Calculated properties

We ran r²SCAN shifted to the HSE06 gap on HgNp(PO₄)₂ [C2/m] and found that its onset of direct absorption at 1 per μm is 4.13 eV, its theoretical onset above band gap is 0.13 eV, its onset of direct absorption at 10 per μm is 5.92 eV, its direct absorption at 589 nm is 0.00 per μm and its efficiency of an ideal solar cell 0.5 μm thick by direct absorption is 0.0 %.
We ran r²SCAN+rVV10 shifted to the HSE06 gap on C6H12N2O7Te [P-1] and found that its onset of direct absorption at 1 per μm is 4.49 eV, its theoretical onset above band gap is 0.25 eV, its onset of direct absorption at 10 per μm is 4.93 eV, its direct absorption at 589 nm is 0.00 per μm and its efficiency of an ideal solar cell 0.5 μm thick by direct absorption is 0.0 %.
We ran r²SCAN shifted to the HSE06 gap on MgO (magnesium oxide) [Ibam] and found that its onset of direct absorption at 1 per μm is 4.82 eV, its theoretical onset above band gap is 0.07 eV, its onset of direct absorption at 10 per μm is 5.81 eV, its direct absorption at 589 nm is 0.00 per μm and its efficiency of an ideal solar cell 0.5 μm thick by direct absorption is 0.0 %.
We ran r²SCAN+rVV10 shifted to the HSE06 gap on K₃Pm₂DyS₆ [C2/m] (remark: 4f levels left out) and found that its onset of direct absorption at 1 per μm is 3.72 eV, its theoretical onset above band gap is 0.56 eV, its onset of direct absorption at 10 per μm is 3.82 eV, its direct absorption at 589 nm is 0.00 per μm and its efficiency of an ideal solar cell 0.5 μm thick by direct absorption is 0.5 %.